With r²SCAN, we obtain for hexagonal ScCu2N2I(11-20) [P-6m2] (6.5 Å thin film) an average nearest-neighbor distance of 2.074 Å, an extent of the slab's atomic coordinates along the surface normal of 6.640 Å and a minimum distance between any two atoms of 1.908 Å.

With PET-OMat-S (machine-learned potential), we obtain for a neutral Si monovacancy in Heusler MnCo2Si (pure-element reservoirs, 32-atom supercell) an E_f of 3.24 eV.